First-principles data

With r²SCAN, we obtain for Mn-doped Σ13 (431)[-111] symmetric tilt grain boundary in bcc Mo (Mo substitutional site, 3.5 Å off the boundary plane, 1 solute/1.01 nm²) (remark: this method missed its lab check) a segregation energy from a substitutional site in bulk Mo (negative if bound) of 0.12 eV.